Computed values

YGaAl2N4 (P-42m) by LDA -> electron effective mass 0.24 m_0
orthorhombic YBiO$_{2}$Se (Cmcm) by PBEsol -> electron effective mass 0.55 m_0
rhombohedral HgGeCl$_{6}$ (R$\bar{3}$) by r2SCAN -> electron effective mass 0.43 m_0
rhombohedral Pb$_{4}$GeSe$_{2}$Te$_{3}$ (R3m) by LDA -> electron effective mass 0.11 m_0